First-principles data

## 2H-elemental silicon, +0.75% [112̄0]/[0001] shear strain
sX-LDA results
remark: doubtful
conduction-band effective mass: 0.26 m₀
observed: unstrained Si (phase not stated): electron mass 0.19 m_e (light electrons (smaller of two masses))

## ditantalum pentoxide (#2)
LDA results
conduction-band effective mass: 0.83 m₀

## CaAgTeF (#129), +1% [001] uniaxial strain
AM05 results
conduction-band effective mass: 0.21 m₀

## Mg₅CdS₂Se₄ (#1)
PBEsol results
conduction-band effective mass: 0.19 m₀

## Li2CaGeSe4 (I-42m)
mBEEF results
remark: doubtful: it relaxed to a cell whose proportions differ from the given one's by over 8%
conduction-band effective mass: 0.42 m₀

## LaHfNO₂ (#51)
r2SCAN results
conduction-band effective mass: 0.56 m₀

## Nb₄Ir₄Ga₂BiSb (#82), +2.25% [110]/[001] shear strain
r2SCAN results
remark: doubtful
conduction-band effective mass: 0.28 m₀

## zinc-blende cadmium monosulfide (#216), +1.5% [110]/[001] shear strain
r2SCAN+D4 results
conduction-band effective mass: 0.15 m₀
observed: unstrained CdS (phase not stated): electron mass 0.21 m_e (averaged effective mass)

## C₆H₂Br₄ (#14)
LDA results
conduction-band effective mass: 1.57 m₀

## In₂PbCl₂Br₂ (#12), -1.2% (001) biaxial strain
rVV10 results
conduction-band effective mass: 0.52 m₀

## C₈H₆N₂S₆ (#14), P = 1.5 GPa
rVV10 results
conduction-band effective mass: 0.44 m₀

## Mg₇S₅Se₂ (#166)
PBEsol results
conduction-band effective mass: 0.32 m₀

## NiAs-type BaO (P63/mmc), -1% biaxial strain in the (10-10) plane
LDA results
remark: doubtful
conduction-band effective mass: 0.49 m₀
observed: unstrained BaO (phase not stated): electron mass 0.86 m_e (500 to 700 K, polaron, Hall mobility)

## KNaLiAg₃P₂ (#160)
vdW-DF-cx results
remark: doubtful
conduction-band effective mass: 0.31 m₀

## scandium orthoniobate (#115)
WC results
remark: doubtful
conduction-band effective mass: 0.58 m₀

## YScCu₂O₄ (#164), -3.6% (0001) biaxial strain, out-of-plane dimension fixed
r2SCAN results
conduction-band effective mass: 0.86 m₀

## MgBe₂Zn₂S₅ (#160)
GAM results
conduction-band effective mass: 0.30 m₀

## K₂ZrTiO₆ (#8), +1.6% [100] uniaxial strain
HSE06 results
conduction-band effective mass: 1.48 m₀

## NaBaCdSb (F-43m)
HSE06 results
conduction-band effective mass: 0.18 m₀

## Al₄Se₄TeS (#25), +1.5% (100) biaxial strain
mBJ results
remark: doubtful
conduction-band effective mass: 0.32 m₀

## ZnWO4 (P2/c)
r2SCAN results
conduction-band effective mass: 1.42 m₀

## Pb7SSe4Te2 (R-3m)
r2SCAN results
conduction-band effective mass: 0.17 m₀

## Pb₂BiNbO₆ (#146)
rev-vdW-DF2 results
conduction-band effective mass: 0.90 m₀

## RbCuF₆ (#166), with the lattice vectors of RbAgF₆
r2SCAN results
remark: doubtful
conduction-band effective mass: 3.60 m₀

## fcc argon (#225), P = 4.5 GPa
r2SCAN results
conduction-band effective mass: 0.48 m₀
observed: Ar (solid, Fm-3m) at ambient pressure: electron mass 0.5 m_e (from Wannier series of Xe impurity, impurity exciton spectra)

## Sr₂AuAsO₆ (#12), +0.75% (010) biaxial strain
LMBJ results
conduction-band effective mass: 2.71 m₀

## CsTaCl6 (F-43m)
LDA results
conduction-band effective mass: 1.16 m₀

## BaCa3Ge4O12 (Pm)
PBEsol results
conduction-band effective mass: 0.47 m₀

## Cs₃K₂AgSb₂ (#166), -3.6% (101̄0) biaxial strain, out-of-plane dimension fixed
HSE06 results
conduction-band effective mass: 0.20 m₀

## CH₇N₇O₄ (#7), +3.6% (001) biaxial strain, out-of-plane dimension fixed
r2SCAN+D4 results
remark: doubtful
conduction-band effective mass: 7.41 m₀

## In₂Ga₂Al₃P₇ (#160)
TASK results
conduction-band effective mass: 0.40 m₀

## CClN (#59), P = 4.5 GPa
r2SCAN+D3(BJ) results
conduction-band effective mass: 0.73 m₀